With r2SCAN+rVV10, we obtain for a surface Si atom (bonded to 2 Si, and to Cl and P of the adsorbate; 0.1 Å below the adsorbate-free surface's top heavy atom) beside reacted PCl3 (split into P (on Si) and 3 × Cl (on Si)) on bare Si(100) slab with p(2×2) dimer buckling (at a coverage of 0.85/nm²) (remark: other products may be lower) a bond length Si-Si of 2.36 Å, a bond length Si-Cl (to the adsorbate) of 2.10 Å and a bond length Si-P (to the adsorbate) of 2.21 Å.